Computed values

We ran r2SCAN on the L12 Al3Sc(111) / about 10 Å of melt-quenched TaN / L12 Al3Sc(111) junction (minimum-energy sample among 3 small ones, layers listed bottom up, close-packed directions aligned, leads in twin orientation) (remark: a learned potential made the glass; the film has reacted with the leads) and found that its mean Bader charge of the interlayer's N atoms is -1.85 e and its mean Bader charge of the interlayer's Ta atoms is 1.40 e.
We ran r2SCAN on the L12 Al3Sc(111) / about 5 Å of melt-quenched TiN / L12 Al3Sc(111) junction (lowest in energy of 3 small cells sampled, bottom-to-top listing, close-packed rows in parallel, both electrodes aligned) (remark: a learned potential made the glass; the film has reacted with the leads) and found that its mean Bader charge of the interlayer's N atoms is -2.01 e and its mean Bader charge of the interlayer's Ti atoms is 1.38 e.
We ran r2SCAN on the MnP-type NiSi(010) / N (3.5 atoms/nm²) / MnP-type NiSi(010) stack (bottom-to-top order, close-packed directions parallel) (remark: an idealized interface) and found that its mean Bader charge of the interlayer's N atoms is -2.21 e, its shortest N-Si distance is 1.76 Å and its shortest N-Ni distance is 1.87 Å.